Formula & Case & Functional & Remark & Core-level C 1s binding-energy shift (relative to C bonded to 3 H and N in gaseous Hf(NEtMe)4) [eV] \\
\hline
amorphous SiO2 with 4.1 OH groups/nm² & C atom (in C3H9HfNO; bonded to 3 H and N) of the adsorbed product of the step (O)2Hf(NEtMe)2* + H2O → (O)2Hf(NEtMe)(OH)* + HNEtMe (earlier: Hf(NEtMe)4 binds at O-H and loses NEtMe as HNEtMe, then the grafted group loses NEtMe as HNEtMe to another O-H), coverage = 0.69/nm2 & HSE06 ΔSCF on r²SCAN+rVV10 geometries & not checked against measurements; one small patch, and a learned potential made the glass; the surface is metastable, as it has a lower form; the product may have lower forms & 0.21 \\